{"compound": "ferroelectric orthorhombic HfO2", "system": "Mg_Hf-C_O pair, charge state +2, 3-fold coordinated O site, C1 symmetry", "method": "HSE06 at r²SCAN's lattice", "average distance between the defect C atom and 2 neighboring O atoms [Å]": 1.300}